Computed values

PET-OMat-S (machine-learned potential) gives a Ta$_{\mathrm{Pu}}$ center in plutonium monoselenide (PuSe) in Fm$\bar{3}$m, no. 225 (sublattice concentration 1/16) a substitutional energy of 4.0 eV.